At the rev-vdW-DF2 level, CH3CH2OH* → CH2CH2OH* + H* on Ru(0001) precovered with 2.0 CH2CHCHCH2/nm² (cell cross-section 1.02 nm^2) (remark: this method missed its lab check on clean surfaces' barriers; any barrier to entering the layer is left out) shows a TS energy vs. gas-phase reactant of 0.17 eV. At the rev-vdW-DF2 level, the reaction CO2* → CO* + O* on Ru/Si-terminated CsCl-type RuSi(110) precovered with 6.2 CO per nm² (cell cross-section 0.97 nm^2) (remark: this method missed its lab check on clean surfaces' barriers; any barrier to entering the layer is left out) shows a TS energy vs. gas-phase reactant of 0.06 eV. According to optB88-vdW//rev-vdW-DF2, Si2Cl6* → 2 SiCl3* on Si-terminated CoSi2(111) with 8.1 nm⁻² of preadsorbed Cl (cell cross-section 1.12 nm^2) (remark: the same calculation in rev-vdW-DF2 missed its lab check on clean surfaces' barriers; the barrier may be too high, as the path starts above the reactants' lowest state; the layer rearranges into a higher form than its reference, and a lower one may exist; only an estimate, as no saddle converged; further bonds break past the saddle) has a TS energy vs. gas-phase reactant of 5.38 eV. According to optB88-vdW//rev-vdW-DF2, Al(acac)(CH3)2(ads) → Al(acac)(CH3)(ads) + CH3(ads) on Ni(111) (acac: acetylacetonate) (remark: the same calculation in rev-vdW-DF2 missed its lab check; DFT didn't follow the whole path) has a TS energy vs. gas-phase reactant of -1.15 eV. At the optB88-vdW//rev-vdW-DF2 level, the reaction Ni(dmap)2* → Ni(CH3N(CH3)CHCH(CH3)O)(dmap)* + H* on Ni/Si-terminated NiSi(111) precovered with 3.9 I per nm² (1.54 nm² cell, dmap: 1-dimethylamino-2-propoxide) (remark: the same calculation in rev-vdW-DF2 missed its lab check on clean surfaces' barriers; the barrier may be far too high, as the path may not begin at the reactant's lowest pose; the layer rearranges into a higher form than its reference, and a lower one may exist; any barrier to entering the layer is left out) shows a TS energy vs. gas-phase reactant of -1.77 eV. At the RPBE//rev-vdW-DF2 level, the reaction SiI3CH3* → CH3* + SiI3* on Si-terminated HfSi(210) (axes b < c < a) (remark: it probably has a faster way to split; only an estimate, as no saddle converged) shows a TS energy vs. gas-phase reactant of 0.28 eV. According to optB88-vdW//rev-vdW-DF2, the cleavage reaction N2H4(a) → 2 NH2(a) on the N(CH3)2-covered Mo(110) facet (4.5 N(CH3)2 per square nanometre) (cell cross-section 1.12 nm^2) (remark: the same calculation in rev-vdW-DF2 missed its lab check on clean surfaces' barriers; the barrier may be too high, as the path starts above the reactants' lowest state; the layer rearranges into a higher form than its reference, and a lower one may exist; any barrier to entering the layer is left out) has a TS energy vs. gas-phase reactant of 0.05 eV. According to r2SCAN+rVV10//rev-vdW-DF2, the reaction SiH3N(CH3)2* → N(CH3)2* + SiH3* on Si-terminated NiSi2(111) whose surface already holds 5.2 CH2CHCH2 per nm² (cell cross-section 1.15 nm^2) (remark: the same calculation in rev-vdW-DF2 missed its lab check on clean surfaces' barriers; the layer has a lower arrangement that the search missed; the barrier may be too high, as the path starts above the reactants' lowest state; the surface itself rearranges; the search may have missed a lower arrangement of the layer; the path may rise further; only an estimate, as no saddle converged) has a TS energy vs. gas-phase reactant of 2.02 eV. At the optB88-vdW//rev-vdW-DF2 level, the reaction Si2H6* → SiH3SiH2* + H* on Si-terminated MnP-type RhSi(011) (axes b < a < c) precovered with 4.4 CH2CHCH2 per nm² (cell cross-section 1.58 nm^2) (remark: the same calculation in rev-vdW-DF2 missed its lab check on clean surfaces' barriers; the barrier may be too high, as the path starts above the reactants' lowest state; the layer rearranges into a higher form than its reference, and a lower one may exist; the saddle is mainly another motion than the bond's breaking) shows a TS energy vs. gas-phase reactant of 0.62 eV. According to RPBE//rev-vdW-DF2, the surface reaction IrF6* → IrF5* + F* over IrSi(011), Si-terminated, axes b < a < c, with a preadsorbed Si density of 7.6 per nm² (cell cross-section 1.57 nm^2) (remark: the surface itself rearranges; further bonds break past the saddle) has a TS energy vs. gas-phase reactant of -4.55 eV. According to rev-vdW-DF2, the Si2H6* → 2 SiH3* reaction on silicon-terminated tetragonal WSi2(112) precovered with 18.5 tungsten atoms per nm² (cell cross-section 1.24 nm^2) (remark: this method missed its lab check on clean surfaces' barriers; the layer is metastable; only an estimate, as no saddle converged; a reactant or product has no intact minimum) has a TS energy vs. gas-phase reactant of -4.07 eV and a TS energy shift, covered minus clean surface, gas-referenced of -4.23 eV. At the optB88-vdW//rev-vdW-DF2 level, bond cleavage in H2O2* yielding OOH* and H* on the (111) facet of Rh after preadsorption of 1.9 C5H4Et per nm² (cell cross-section 1.57 nm^2) (remark: the same calculation in rev-vdW-DF2 missed its lab check on clean surfaces' barriers; any barrier to entering the layer is left out; a reactant or product has no intact minimum) shows a TS energy vs. gas-phase reactant of -0.20 eV.